## LiGaSe₂ (#160), (112̄0) surface plane, thickness t = 10.1 Å
GGA-PBE results
valence band maximum below the vacuum level: 5.60 eV

## AuCuSn2 (P-3m1)
GGA-PBEsol results
B0: 92 GPa

## HfSSe (#12), two-dimensional (2D) nanosheet, number of layers: 1
r2SCAN+D3(BJ) results
cleavage energy Ecl: 0.32 J m⁻²

## NaMnFeAs₂ (#67)
GGA-PBE results
net magnetization: 0.65 Bohr magnetons per atom

## Sn2Si2SSe7 (P1)
r2SCAN+D3(BJ) results
conduction-band effective mass: 0.86 m_e

## rutile GeO2 (P42/mnm), (100) surface, 8.9 Å film
HSE03 results
calculated direct band gap: 3.777 eV
measured: bulk GeO2 (rutile, P42/mnm): band gap 4.68 eV

## Ge₂Sb₂Te₅ (#8), (010) surface plane, thickness t = 12.0 Å
revPBE results
remark: doubtful: it includes the strain energy of another functional's geometry
E_surf: 0.08 J m⁻²

## pyrochlore-type La₂Zr₂O₇
GGA-PBE results
calculated bandgap: 4.00 eV